At the MACE-MPA-0 (machine-learned potential) level, the neutral hafnium vacancy (V$_\text{Hf}$) (next to 9 Ag and 1 Pd) in Ag$_{3}$Hf$_{2}$Pd (P4mm, No. 99) (supercell size: 24 atoms, reference: pure elements) shows a ΔE$_{f}$ of 1.26 eV.

According to MS-B86bl, neutral antisite sulfur on the bromine sublattice in NaSO2Br (P21/m) (30-atom supercell, referenced to the pure elements) (remark: doubtful: it includes the strain energy of another functional's geometry) has a ΔE$_{f}$ of 1.58 eV.

At the PET-MAD-S 1.6 (machine-learned potential) level, a neutral ruthenium-on-germanium antisite defect (Ru$_\text{Ge}$) in BaGe$_{2}$Ru$_{2}$ (Fddd, No. 70) (supercell size: 30 atoms, reference: pure elements) shows a ΔE$_{f}$ of 2.96 eV.

At the DFT-r2SCAN level, a neutral C interstitial in SrCd2Ge2 (I4/mmm) (25-atom cell, from the pure elements) shows a ΔE$_{f}$ of 2.73 eV.

At the r²SCAN+D3(BJ) level, a neutral silicon-on-germanium antisite defect (Si$_\text{Ge}$) in C$_{5}$GeSi$_{6}$ (C222, No. 21) (supercell size: 48 atoms, reference: pure elements) shows a ΔE$_{f}$ of -0.26 eV.

At the MS-PBEl level, a neutral niobium-on-tungsten antisite defect (Nb$_\text{W}$) in NbW$_{4}$Zr (F$\bar{4}$3m, No. 216) (supercell size: 24 atoms, reference: pure elements) shows a ΔE$_{f}$ of 0.04 eV.

According to DFT (LDA), the neutral platinum vacancy (V$_\text{Pt}$) (next to 12 Pt) in GePt$_{7}$ (Fm$\bar{3}$m, No. 225) (32-atom cell, Pt-rich growth conditions) (remark: doubtful: it includes the strain energy of another functional's geometry) has a ΔE$_{f}$ of 1.54 eV.

At the PET-OMat-S (machine-learned potential) level, a neutral gallium-on-palladium antisite defect (Ga$_\text{Pd}$) in Ga$_{3}$PdSr$_{2}$ (P$\bar{6}$m2, No. 187) (supercell size: 24 atoms, reference: pure elements) shows a ΔE$_{f}$ of 0.61 eV.

At the DFT (LDA) level, a neutral Cu interstitial in MgZn7SSe7 (Cm) (32-atom cell, from the pure elements) (remark: doubtful: it includes the strain energy of another functional's geometry) shows a ΔE$_{f}$ of 2.47 eV.

At the DFT-r2SCAN level, a neutral cadmium interstitial (Cd$_\text{i}$) in Cd$_{2}$OS (Pnma, No. 62) (supercell size: 32 atoms, reference: pure elements) shows a ΔE$_{f}$ of 1.91 eV.

According to DFT (LDA), neutral copper at an interstitial site (Cu$_\text{i}$) in GaO$_{2}$PS$_{2}$ (P1, No. 1) (supercell size: 36 atoms, reference: pure elements) (remark: doubtful: it includes the strain energy of another functional's geometry) has a ΔE$_{f}$ of 1.90 eV.

According to TM, the neutral palladium vacancy (V$_\text{Pd}$) (site 5 of 5) in Pd$_{14}$TiZr (P4/mmm, No. 123) (supercell size: 32 atoms, reference: pure elements) (remark: doubtful: it includes the strain energy of another functional's geometry) has a ΔE$_{f}$ of 2.06 eV.

According to DFT-HSE06, the neutral potassium vacancy (V$_\text{K}$) (site 1 of 2) in CaK$_{2}$O$_{4}$Sn (P2/m, No. 10) (supercell size: 32 atoms, reference: pure elements) (remark: doubtful: it includes the strain energy of another functional's geometry) has a ΔE$_{f}$ of 3.54 eV.

At the DFT-r2SCAN level, neutral lithium at an interstitial site (Li$_\text{i}$) in CrO$_{8}$SbSc$_{2}$ (Cmmm, No. 65) (supercell size: 24 atoms, reference: pure elements) shows a ΔE$_{f}$ of -3.31 eV.

According to DFT-PBEsol, a neutral Pt-on-Ga antisite (site 3 of 3) in Y2Pt3CuGa4 (P-4m2) (30-atom cell, from the pure elements) (remark: doubtful: it relaxed to a cell whose proportions differ from the given one's by over 8%) has a ΔE$_{f}$ of 0.65 eV.

At the SevenNet-0 (machine-learned potential) level, a neutral zinc-on-magnesium antisite defect (Zn$_\text{Mg}$) in MgO$_{4}$SnZn (Imma, No. 74) (supercell size: 28 atoms, reference: pure elements) shows a ΔE$_{f}$ of 2.51 eV.